Computed values

We ran DFT (PBE) on the (110) surface of GdLi (Pm-3m) (5.2 Å film) (remark: doubtful) and found that its electronic density of states near the Fermi level (within about 0.2 eV) is 1.739 states/eV per atom and its spin polarization near EF is -27.45 %.
We ran DFT (PBE) on a (110) slab of intermetallic Li₂AgSn (F4̄3m, #216) (7.0 Å thick film) and found that its electronic density of states near the Fermi level (within about 0.2 eV) is 0.443 states/eV per atom.
We ran DFT-LDA on the yttrium indium nitride YInN₂ (P4/mmm, #123) (remark: doubtful) and found that its electronic density of states near the Fermi level (within about 0.2 eV) is 0.037 states/eV per atom.
When a (112̄0) slab of iron nickel selenide FeNiSe₂ (P3̄m1, #164) (5.4 Å thick film) is calculated with r2SCAN meta-GGA (remark: doubtful), the electronic density of states near the Fermi level (within about 0.2 eV) is 1.072 states/eV per atom.
We ran r2SCAN+rVV10 on a (100) slab of titanium silicide TiSi (Cmmm, #65) (3.6 Å thick film) and found that its electronic density of states near the Fermi level (within about 0.2 eV) is 0.951 states/eV per atom.
When a (001) slab of tantalum niobium germanide Ta₂NbGe₆ (C222, #21) (20.4 Å thick film) is calculated with DFT (PBE), the electronic density of states near the Fermi level (within about 0.2 eV) is 0.569 states/eV per atom.
When a thin film exposing the (101̄0) face of tantalum niobium phosphide Ta₂NbP₃ (approximately 10 Å in thickness, {11-20}-oriented with respect to the parent hexagonal axes) is calculated with r2SCAN+rVV10, the electronic density of states near the Fermi level (within about 0.2 eV) is 0.390 states/eV per atom.
We ran DFT (PBEsol) on a (110) slab of Cs (Fm3̄m, #225) (13.4 Å thick film) and found that its electronic density of states near the Fermi level (within about 0.2 eV) is 1.183 states/eV per atom.